DFT results

[PBEsol] barium radium lead fluoride BaRa2PbF8 (space group #123): hole mass (harmonic mean over directions) = 3.781 m_e, shear modulus (Hill average) = 23.34 GPa, Young's modulus (Hill average) = 62.19 GPa, highest zone-centre vibration of the computed cell = 315.7 cm⁻¹, energy of mixing from BaRa3F8 and BaPb3F8 in the Pm-3m structure = 8.316 meV/atom, Poisson's ratio (Hill average) = 0.333
[HSE03] magnesium silver gallium telluride MgAgGaTe3 (space group #8): calculated smallest direct gap = 0.880 eV, shear modulus (Hill average) = 15.07 GPa, Young's modulus (Hill average) = 40.20 GPa, Poisson's ratio (Hill average) = 0.333, longitudinal speed of sound in a polycrystal = 3.456 km/s, transverse speed of sound in a polycrystal = 1.728 km/s